Calculated properties

RPBE//rev-vdW-DF2 run on reaction Ru(MeCp)2* → Ru(cyclo[C(CH2)CHCHCHCH])(MeCp)* + H* on Ru(0001) precovered with 1.3 (MeCp) per nm², in-plane cell area 1.59 nm² finished: transition-state destabilization relative to the clean surface, both energies referenced to the gas (positive = less stable) = 0.54 eV
optB88-vdW//rev-vdW-DF2 run on the reaction Ti(CH3CH(CH3)O)4* → Ti(CH3CH(CH3)O)3* + CH3CH(CH3)O* on Si-terminated C54-TiSi2(111) precovered with 4.4 I per nm², 1.82 nm² cell (remark: the same calculation in rev-vdW-DF2 missed its lab check on clean surfaces' barriers; the surface itself rearranges; the layer rearranges into a higher form than its reference, and a lower one may exist; only an estimate, as no saddle converged; it binds differently on the clean surface) finished: transition-state destabilization relative to the clean surface, both energies referenced to the gas (positive = less stable) = 0.34 eV
rev-vdW-DF2 run on the reaction Rh(CH2CHCH2)(CO)2* → Rh(CO)2* + CH2CHCH2* on Rh(211) precovered with 7.5 CO per nm², 1.07 nm² cell (remark: this method missed its lab check on clean surfaces' barriers; the layer rearranges into a higher form than its reference, and a lower one may exist; it binds differently on the clean surface; the clean surface's value is doubtful) finished: transition-state destabilization relative to the clean surface, both energies referenced to the gas (positive = less stable) = 2.36 eV
optB88-vdW//rev-vdW-DF2 run on reaction MoCp(CO)2(NO)* → MoCp(CO)(NO)* + CO* on Mo(110) precovered with 9.1 CO per nm², in-plane cell area 1.75 nm² (remark: the same calculation in rev-vdW-DF2 missed its lab check on clean surfaces' barriers; the barrier may be too high, as the path starts above the reactants' lowest state) finished: transition-state destabilization relative to the clean surface, both energies referenced to the gas (positive = less stable) = 2.09 eV
rev-vdW-DF2 run on the reaction Ir(EtCp)(cod)* + H* → Ir(cod)* + EtCpH* on Ir(211) precovered with 5.5 H per nm², 1.82 nm² cell, EtCpH: 1-ethylcyclopentadiene, cod: 1,5-cyclooctadiene (remark: this method missed its lab check on clean surfaces' barriers; the barrier may be far too high, as the path may not begin at the reactant's lowest pose; the clean surface's value is doubtful; the barrier may be too low, as DFT didn't follow the whole path; the clean surface was searched harder than the layer; only an estimate, as no saddle converged; the clean surface's cell may differ in width) finished: transition-state destabilization relative to the clean surface, both energies referenced to the gas (positive = less stable) = 2.88 eV
r2SCAN+rVV10//rev-vdW-DF2 run on reaction Pt(CH3)3(Cp)* → Pt(CH3)2(Cp)* + CH3* on Si-terminated PtSi(011) (axes b < a < c) precovered with 17.7 Pt per nm², in-plane cell area 1.58 nm² (remark: the same calculation in rev-vdW-DF2 missed its lab check on clean surfaces' barriers; the barrier may be far too high, as the path may not begin at the reactant's lowest pose; it binds differently on the clean surface) finished: transition-state destabilization relative to the clean surface, both energies referenced to the gas (positive = less stable) = -0.57 eV
optB88-vdW//rev-vdW-DF2 run on reaction SiH2Cl2* → SiH2Cl* + Cl* on Ni/Si-terminated NiSi(111) with 1.9 dmap (1-dimethylamino-2-propoxide) per nm² preadsorbed, 1.54 nm² cell, dmap: 1-dimethylamino-2-propoxide (remark: the same calculation in rev-vdW-DF2 missed its lab check on clean surfaces' barriers; the layer has a lower arrangement that the search missed; the barrier may be too high, as the path starts above the reactants' lowest state; only an estimate, as no saddle converged; the clean surface's cell may differ in width; the clean surface's value is doubtful; it binds differently on the clean surface) finished: transition-state destabilization relative to the clean surface, both energies referenced to the gas (positive = less stable) = 0.23 eV
optB88-vdW//rev-vdW-DF2 run on reaction Si2Cl6* → 2 SiCl3* on Si-terminated CoSi2(111) precovered with 8.1 Cl per nm², in-plane cell area 1.12 nm² (remark: the same calculation in rev-vdW-DF2 missed its lab check on clean surfaces' barriers; the barrier may be too high, as the path starts above the reactants' lowest state; the layer rearranges into a higher form than its reference, and a lower one may exist; only an estimate, as no saddle converged; the clean surface's value is doubtful; further bonds break past the saddle) finished: transition-state destabilization relative to the clean surface, both energies referenced to the gas (positive = less stable) = 4.42 eV
optB88-vdW//rev-vdW-DF2 run on AlH(CH3)2* → AlH(CH3)* + CH3* on CH3-precovered (7.8 nm⁻²) Al/Ir-terminated IrAl(110), in-plane cell area 1.02 nm² (remark: the same calculation in rev-vdW-DF2 missed its lab check on clean surfaces' barriers; the saddle has no imaginary mode on a rigid slab; the surface itself rearranges; the layer rearranges into a higher form than its reference, and a lower one may exist; the clean surface was searched harder than the layer; it binds differently on the clean surface) finished: transition-state destabilization relative to the clean surface, both energies referenced to the gas (positive = less stable) = 3.42 eV
RPBE//rev-vdW-DF2 run on SiCl2–Cl bond-breaking step SiCl3* → SiCl2* + Cl* on Ni-terminated δ-Ni2Si(100) (b < a < c) with 13.4 Si nm⁻² preadsorbed, in-plane cell area 1.05 nm² (remark: the barrier may be too high, as the path starts above the reactants' lowest state; the saddle has no imaginary mode on a rigid slab; the surface itself rearranges) finished: transition-state destabilization relative to the clean surface, both energies referenced to the gas (positive = less stable) = 0.74 eV
r2SCAN+rVV10//rev-vdW-DF2 run on SiH3CH3* dissociation into SiH2CH3* and H* on the Si-terminated (112) surface of tetragonal WSi2 with 8.0 preadsorbed Cl atoms per nm², in-plane cell area 1.24 nm² (remark: the same calculation in rev-vdW-DF2 missed its lab check on clean surfaces' barriers; the layer has a lower arrangement that the search missed; the surface itself rearranges; counts from the reactant's rearranged layer; the top may be too high, as its layer is in a higher form than the reactant's; may include a further rebuilding of the surface; it binds differently on the clean surface) finished: transition-state destabilization relative to the clean surface, both energies referenced to the gas (positive = less stable) = 1.52 eV
RPBE//rev-vdW-DF2 run on step SiH3N(CH3)2* → SiH2N(CH3)2* + H* on Cp-precovered CoSi(100) (Co/Si termination, 1.9 Cp nm⁻²), in-plane cell area 1.56 nm² (remark: the clean surface's cell may differ in width) finished: transition-state destabilization relative to the clean surface, both energies referenced to the gas (positive = less stable) = 0.35 eV
optB88-vdW//rev-vdW-DF2 run on Si3H8* dissociation to SiH3SiH2* and SiH3* on the Si-terminated NbSi2(10-12) surface at a precoverage of 9.1 Cl nm⁻², in-plane cell area 1.53 nm² (remark: the same calculation in rev-vdW-DF2 missed its lab check on clean surfaces' barriers; the layer has a lower arrangement that the search missed; the surface itself rearranges; the layer rearranges into a higher form than its reference, and a lower one may exist; the search may have missed a lower arrangement of the layer; may include a further rebuilding of the surface; getting through the layer probably has a higher barrier; only an estimate, as no saddle converged; it binds differently on the clean surface; the clean surface's value is doubtful) finished: transition-state destabilization relative to the clean surface, both energies referenced to the gas (positive = less stable) = 2.37 eV
rev-vdW-DF2 run on Cu(acac)2* → Cu(CH3C(O)CHC(CH2)O)(acac)* + H* step on Al-terminated θ-CuAl2(001) with 1.6 CH3CH(CH2)CH3 per 100 Å² preadsorbed, 1.83 nm² cell, acac: acetylacetonate (remark: this method missed its lab check on clean surfaces' barriers; the surface itself rearranges; counts from the reactant's rearranged layer; the clean surface was searched harder than the layer; the clean surface's value is doubtful) finished: transition-state destabilization relative to the clean surface, both energies referenced to the gas (positive = less stable) = -0.42 eV
RPBE//rev-vdW-DF2 run on the reaction Mo(CO)6* → Mo(CO)5* + CO* on Si-terminated tetragonal MoSi2(112) precovered with 19.4 Mo per nm², 1.65 nm² cell (remark: only an estimate, as no saddle converged; the clean surface's value is doubtful) finished: transition-state destabilization relative to the clean surface, both energies referenced to the gas (positive = less stable) = -4.15 eV